[HSE06] rhombohedral In2O6SnSr [R-3, rhombohedral], +1% biaxial strain in the (0001) plane, other dimensions held: theoretical minimum vertical band gap = 3.865 eV, E_strained − E_unstrained = 2.864 meV per atom, average in-plane stress (σxx + σyy)/2 (tensile > 0) = 3.205 GPa
[HSE06] antifluorite magnesium methanide, -1% uniaxial strain along [111]: theoretical bandgap = 1.4 eV